Simulation summary

Task: estimate the r2SCAN+D3(BJ) result for 3R-Ta2CS2.
Answer: V/N 15.8 Å³/atom

Q: What does HISS give for rhombohedral YZrTiNi9 (R3m, #160) ((0001) in-plane biaxial strain of +2%, no out-of-plane cell relaxation)?
A: The calculated bandgap is 0.00 eV.

Task: estimate the BEEF-vdW result for monoclinic Mg3Pt2Sn4 (C2/m, #12).
Answer: V/N 22.1 Å³/atom

Task: estimate the r2SCAN+D3(BJ) result for triclinic C10H9BrN2O (P-1, #2).
Answer: ΔEf -0.13 eV/atom